DFT results

Se segregated at the Σ9 (221)[11̄0] symmetric tilt grain boundary in fcc Cu, substituting for Cu 3.4 Å from the boundary plane, one solute atom per 0.77 nm² by DFT-r2SCAN (remark: this method missed its lab check) -> segregation energy ΔE_seg from a bulk Cu substitutional site (negative if bound) 0.02 eV